Nb2P5 [#11]
functional: derived from the RPA on formation and cohesion (on PBEsol's orbitals)
RPA formation energy per P atom: -0.89 eV